First-principles data

| Formula | Space group | System | Functional | Remark | Formation enthalpy [eV atom⁻¹] |
|---|---|---|---|---|---|
| Zn4ScAlO7 | P63/mmc | - | PBEsol | - | -2.21 |
| CsKSe | P4/nmm | - | PBEsol | - | -1.09 |
| monoclinic Bi1 La1 O2 Te1 | P2₁/m | - | r2SCAN | - | -2.12 |
| NiMoSb2 | P63/mmc | - | PBEsol | - | -0.04 |
| monoclinic As1 B3 P3 Sb1 | Cm | - | vdW-DF-C09 | doubtful: it includes the strain energy of another functional's geometry | 0.18 |
| Cu2ZnGeTe3Se | P1 | P1 order with 42% unlike pairs | BEEF-vdW | doubtful: it includes the strain energy of another functional's geometry | -0.20 |
| cubic K2 O6 Po1 Ti1 | Fm3̄m | - | PBEsol | - | -1.81 |
| β2-Na₂UF₆ | - | - | HSE06 | - | -3.58 |